Simulation summary

Crystal	Method	Result
oxygen on a monolayer of Cu on Ni on Cu(111) at -2% strain	BEEF-vdW (Quantum ESPRESSO, free layers: 2, k points: 12, layers: 4)	O adatom adsorption energy (1/4 ML) -1.45 eV; ΔWF at 1/4 ML coverage 1.25 eV
As hopping along Si³⁺-O-Si⁴⁺ in amorphous SiO2 with an oxygen vacancy (across 1: Si-O-Si 115°) at -0.1% strain	HSE06 hybrid DFT	ΔE_f referenced to the same atom in the Si crystal 2.47 eV; energy difference for the hop (final minus initial) 0.350 eV; diffusion barrier 1.28 eV